## low-density amorphous structure of InGaZnO₄ at 5.53 grams per cubic centimetre, Zn atom (bonded to 4 O; 3.46 Å from the defect) at interstitial H (charge -1; as a hydroxyl; nearest metals Zn at 2.4 Å, Zn at 2.4 Å, Ga at 2.5 Å, In at 2.9 Å and Ga at 2.9 Å)
DFT (r2SCAN) results
remark: not checked against measurements; a learned potential made the glass; metals trap two of the electrons, and in HSE06 such forms are almost never as stable as charge +1; includes a lasting rearrangement of the glass; without the cell's charged background, about 0.2 eV higher per unit of positive charge; with the core hole its sign may differ
Zn 1s XPS binding energy shift (initial-state approximation) referenced to the mean of all Zn sites in the defect-free film: -0.08 eV
initial-state contribution to the Zn 1s binding energy shift, referenced to the same atom with no defect present: 0.07 eV